Computed values

| compound | space group | case | functional | remark | net spin on the atom (in its Voronoi cell) [electrons] |
|---|---|---|---|---|---|
| antiferrodistortive SrTiO3 | - | Ag dopant on a Ti site (Ag_Ti), charge -1, spin 1, about C1 symmetry, nucleus: Ti with 6 O at 1.84 to 2.06 Å, 3.9 Å from the atom with the most spin, mean of 3 alike | PBEsol on HSE06 geometries | some of the distortion may be the host's own | 0.024 |
| polar orthorhombic HfO2 | Pca21 | H at an interstitial site next to a La dopant on a Hf site (H_i–La_Hf), charge -1, spin 1/2, about C1 symmetry, nucleus: La with 8 O at 2.26 to 3.02 Å and 1 H at 2.34 Å, part of the defect, 2.34 Å from the atom with the most spin | r2SCAN on HSE06 geometries | this charge is never the stable one; the electron may be partly the host's own | 0.007 |